DFT results

formula & space group & system & method & result \\
\hline
orthorhombic FeGe$_{4}$Mn$_{3}$Y$_{2}$ & C222, no. 21 & - & DFT (r2SCAN) & net magnetic moment μ 0.93 Bohr magnetons per atom \\
Rh3NiAl2 & P4/mmm & - & DFT-PBEsol & electronic DOS in a window of about ±0.4 eV centered on the Fermi energy 0.849 states/eV per atom; spin polarization ratio near the Fermi energy -39.00 %; maximum local spin moment 0.778 μ_B \\
Ba2P7Br & P21/m & - & BLYP+D3 & calculated widest gap in the density of states around E$_{F}$ 1.764 eV; calculated E$_{LUMO}$ − E$_{HOMO}$ 1.764 eV \\
trigonal PtSe$_{6}$Sn$_{2}$ & P$\bar{3}$1m, no. 162 & substitutional bromine impurity at the selenium site (Br$_\text{Se}$), sublattice concentration 1/18 & hybrid DFT (HSE06) & calculated widest gap in the density of states around E$_{F}$ 1.054 eV; calculated E$_{LUMO}$ − E$_{HOMO}$ 0.000 eV \\